interstitial H in non-crystalline In-Si oxide of metal ratio In:Si = 14:1, 152-atom sample no. 5; r2SCAN + transition-state theory (remark: a learned potential made the glass; not checked against measurements); ratio of the proton's diffusivity to the deuteron's (at 100 °C): 1.3; ratio of the proton's diffusivity to the deuteron's (at 200 °C): 1.3; ratio of the proton's diffusivity to the deuteron's (at 300 °C): 1.3; ratio of the proton's diffusivity to the deuteron's (at 400 °C): 1.3